one Ne atom on free-standing monolayer 1H-MoS2 with O in place of one S of the upper face, at the top of the permeation barrier by r²SCAN+rVV10 (remark: bonds of the sheet break open; new bonds form within the sheet) → harmonic frequency of the adsorbate's highest mode (frozen substrate) 408 cm⁻¹, 2nd largest harmonic wavenumber from the guest-only partial Hessian (sheet frozen) 215 cm⁻¹, ν_imag along the path (sheet atoms frozen) 107 cm⁻¹
molecular H2 trapped interstitially in an amorphous In/Ga/Zn oxide, In:Ga:Zn = 4:1:1, averaged over sites bordering voids by HSE06 + transition-state theory with r²SCAN prefactors (remark: a learned potential made the glass; not checked against measurements) → log₁₀(k/s⁻¹), H2 to M–H + hydroxyl via the lowest barrier, charge state 0, 100 °C 6.2, log₁₀(k/s⁻¹), H2 to M–H + hydroxyl via the lowest barrier, charge state 0, 250 °C 7.9, log₁₀(k/s⁻¹), H2 to M–H + hydroxyl via the lowest barrier, charge state 0, 400 °C 8.8
antipolar orthorhombic (Pbca) HfO2 with C on 3.12% of the cation sites, stress-free, one quasi-random Hf31CO64 cell by LDA (remark: not checked against measurements) → shortest edge length of the pseudo-cubic unit cell 4.958 Å, intermediate axis length of the pseudocubic unit cell 5.006 Å, long-axis lattice parameter of the pseudocubic cell 5.174 Å
hexacoordinate site on the (100) face of ScF3, reaction ScI2* + F* → Sc vacancy + ScFI2(g) at a top Sc atom (originally bonded to 6 F), 1.62 nm² surface cell by r²SCAN+rVV10 (remark: not checked against measurements; includes a rearrangement of the surface; the vacancy's form may be peculiar to r2SCAN+rVV10) → energy change on desorption of the etch product 4.86 eV
Zr5Pb3 in P63/mcm, No. 193, r²SCAN geometry by PBEsol → ρ₀λ product along a (constant mean free path approximation) 38.1 ×10⁻¹⁶ Ω m², ρ₀λ product along c (constant mean free path approximation) 19.3 ×10⁻¹⁶ Ω m², resistivity-mean free path product ρλ in the constant-λ approximation (from the orientationally averaged conductivity) 28.8 ×10⁻¹⁶ Ω m²
C substituting for Si at the Σ5 (210)[001] symmetric tilt grain boundary in fluorite NiSi2, substituting on the most open Si site, one solute atom per 1.30 nm² by r²SCAN (remark: not checked against measurements) → bulk-to-segregation-site energy difference for the solute, substitutional in bulk NiSi2 as reference (negative = exothermic segregation) -1.95 eV
InGaZnO4 in P2/m, Mn on Ga's site, with its cations ordered, in its lowest form at each charge by DD-r²SCAN (remark: the supercell may bias an open shell's anisotropy; not checked against measurements) → lowest principal elastic dipole moment at charge 0 (positive sign: defect expands the lattice) -1.7 eV, middle principal value of the elastic dipole tensor Pij at q = 0 (positive = expands the crystal) 2.6 eV, largest eigenvalue of the defect force-dipole tensor at charge 0 (positive when the defect expands the lattice) 3.7 eV
AbA BcB-stacked MoS2 bilayer at 0° twist, compressive normal stress of 8 GPa across the layers, letters run bottom to top, capital letters denote anions by optB86b-vdW (remark: not checked against measurements) → valence band maximum with respect to the top-surface vacuum level -5.250 eV, vacuum-aligned CBM (top-side vacuum reference) -4.573 eV
alpha-Al2O3 in R-3c, No. 167, Au incorporated on the Al sublattice, ground-state configuration in each charge state by HSE06 (remark: the supercell may bias an open shell's anisotropy; not checked against measurements) → change in formation energy per unit tensile biaxial strain in the (001) plane for charge state -1 with the Fermi level at the valence band maximum -463 meV/%, strain derivative of the defect formation energy for uniaxial stress along [100] (tensile strain positive), charge state -1, EF at the VBM, minimum over defect orientations -195 meV/%, max. dE_f/dε over orientations (uniaxial stress ∥ [100], tensile ε > 0, q = -1, EF = E_VBM) -133 meV/%
gas-phase dissociative ionization e⁻ + OtBu → Me2CO + CH3⁺ + 2 e⁻, parent molecule: tert-butoxyl radical by ωB97M-V//ωB97X-D3(BJ) (remark: not checked against measurements) → thermodynamic threshold energy at 0 K 9.85 eV
an isolated pair of neutral Y and Tl atoms, lowest electronic state found, relative to the separate atoms by scalar-relativistic CCSD(T) (remark: not checked against measurements; lacks spin-orbit coupling, which matters here) → interaction energy at a separation of 1.8 Å 13.05 eV, interaction energy at a separation of 2 Å 6.002 eV, interaction energy at a separation of 2.4 Å 0.287 eV, interaction energy at a separation of 2.6 Å -0.652 eV
CH3NCH2 adsorbate on the Co/Si-terminated CoSi(100) facet by RPBE//rev-vdW-DF2 (remark: the same calculation in rev-vdW-DF2 missed its lab check on binding energies) → Gibbs adsorption energy within the harmonic approximation at 200 °C and 10 Pa 0.50 eV, Gibbs adsorption energy within the harmonic approximation at 300 °C and 10 Pa 0.78 eV, Gibbs adsorption energy within the harmonic approximation at 400 °C and 10 Pa 1.05 eV
aqueous [CuO(H2O)4]⁺, square pyramidal, triplet by B3LYP-D4/C-PCM with 12 explicit outer waters → average Cu–O(oxo) bond length 1.888 Å, mean Cu–O(water) bond distance 2.110 Å, avg. no. of H-bonds donated to outer H₂O 8, mean number of H-bonds accepted by the solute from the outer waters 3.7
gas-phase silylation Ti(N(CH3)2)2Cl2 + SiH4 → Ti(N(CH3)2)(SiH3)Cl2 + HN(CH3)2 by PW6B95-D3(BJ)//ωB97X-D3(BJ) (remark: not checked against measurements) → singlet TS enthalpy relative to isolated reactants (T = 298 K) 137.6 kJ mol⁻¹
GaN (wurtzite), Mg content 4.17% and Ti content 4.17% of cation sites, stress-free, Ga44Mg2Ti2N48 SQS supercell, one configuration by PBEsol (remark: not checked against measurements) → static dielectric constant perpendicular to c at fixed strain 10.44, static dielectric constant along c at fixed strain 11.72
reaction Mo(Cp)* → Mo* + (Cp)* on Mo(110) by harmonic transition-state theory on r²SCAN+rVV10//rev-vdW-DF2 (remark: the same calculation in rev-vdW-DF2 missed its lab check on barriers) → log10 k_fwd (s⁻¹) at 200 °C 10.7, log10 k_fwd (s⁻¹) at 300 °C 11.1, log10 k_fwd (s⁻¹) at 400 °C 11.3, log10 of the reverse rate constant in s⁻¹ at 300 °C, per site at unit coverages 10.7
diamond cubic Si in Fd-3m, No. 227, substitutional Ga complexed with substitutional B, spin-1/2 defect with charge -1 in a roughly C_3v configuration by HSE06 (remark: probably depends on the cell's size) → total spin population on the B atoms 0.24 electrons, total spin population on the Ga atoms 0.11 electrons, total spin population on the Si atoms 0.65 electrons
reaction of H2O with SiH2(OH)(SnH3) in water to give SiH2(OH)2 and SnH4, un-ionized molecules at 1 M in pure water, without explicit solvation by PBE0-D3(BJ)/SMD//B3LYP-D4 (remark: checked against only a few measurements) → Gibbs free energy change for the reaction at 25 °C -79.7 kJ mol⁻¹
amorphous Ta2O5 with 4.7×10¹⁴ OH/cm², reaction O-H* + MoCl5 → O-MoCl4* + HCl at a full inhibitor layer of butylphosphonic acid (bound by BuPO3H2 + OH* → PC4H10O3* + H2O; 4.7 per nm²), less one molecule per cell,, 10 Pa gas pressure, 1.27 nm² cell by transition-state theory on HSE06-D3(BJ)//r²SCAN+rVV10 (remark: not checked against measurements; from a constrained structure, not a true saddle; one patch of a glass that a learned potential made; other bonds change too; the reference layer relaxed to a lower form; the separated products may be too high; the slab has a lower form; with estimated vibrations) → common logarithm of the net per-site reaction rate in s⁻¹ at 250 °C, competition from other reactions ignored -12.8, common logarithm of the net per-site reaction rate in s⁻¹ at 400 °C, competition from other reactions ignored -10.0, common logarithm of the net per-site reaction rate in s⁻¹ at 550 °C, competition from other reactions ignored -8.2
clean W(110), adsorbed product of the step Ru(dmbd)(CO)3 → Ru(dmbd)(CO)2* + CO* (dmbd = 2,3-dimethylbutadiene), 0.88 nm⁻² coverage by r²SCAN on r²SCAN+rVV10 geometries (remark: the product may have lower forms) → surface work function in the presence of the adsorbate 4.33 eV
wurtzite Ga0.75Sc0.25N with Y on 12.5% of the cation sites, stress-free, one quasi-random Ga30Sc12Y6N48 cell, uniform polarization reversal through the layered hexagonal structure by LDA → spontaneous polarization Ps (half the switched charge along c) 108.1 μC/cm²
free-standing (110)-oriented film of polar orthorhombic HfO2 (Pmn21, 5 cation layers thick), 3.4 × 5.1 × 3.8 Å cell setting, -3% equibiaxial strain, adsorbate-free by r²SCAN on r²SCAN+rVV10 geometries (remark: not checked against measurements) → specific surface energy (mean of both faces, relative to the equally strained crystal) 1.21 J/m², total energy minus that of the strain-free bulk P21/c structure 525.3 meV per cation, E_bulk(parent crystal, same strain) − E_bulk(monoclinic P21/c, unstrained) 193.2 meV per cation, magnitude of the vacuum potential step across the slab 0.00 eV
brookite TiO2(001) (Pbca, free-standing slab, 6 cation layers), hkl in the 9.2 × 5.4 × 5.1 Å cell setting, 2 HF/50 Å² adsorbed on each face by r²SCAN on r²SCAN+rVV10 geometries (remark: not checked against measurements; sensitive to the arrangement of H) → magnitude of the vacuum potential step across the slab 0.00 eV
CHCHCH adsorbed on Al/Ir-terminated IrAl(110) by rev-vdW-DF2 → minimum adsorbate–surface C–Ir distance 2.00 Å, C–H bond distance in the adsorbate 1.10 Å, d_C–C of the adsorbed species 1.40 Å